DFT results

Task: estimate the r2SCAN+rVV10 result for a 3-atom Mn cluster on α-cristobalite SiO2(101) with 4.9 single silanols per nm² (remark: this method missed its lab check; reactions weren't searched for, so a lower one may exist).
Answer: energy of the surface-bond-breaking configuration relative to the lowest-energy intact configuration -1.99 eV